First-principles data

BiSb3SeTe5 (Cm, no. 8) was studied in DFT-LDA (remark: doubtful: the gap is so narrow that the bands may be crossed or inverted), where its calculated direct band gap equals 0.130 eV.
Within r²SCAN, CdTaNbO6 (Cm, no. 8) (remark: doubtful) is found to have an average electron effective mass of 2.81 m0.
Within r²SCAN, a (010)-oriented RbAgHgSe2 surface (C2/m, no. 12) (6.6 Å film) is found to have a specific surface energy of 0.22 J/m².
A neutral Ti vacancy (next to 1 C and 5 N) in Ti2NbCN2 (I4mm) (54-atom cell) was studied in GGA-PBEsol, where its density of states within about 0.4 eV of the Fermi energy equals 0.328 states/eV per atom.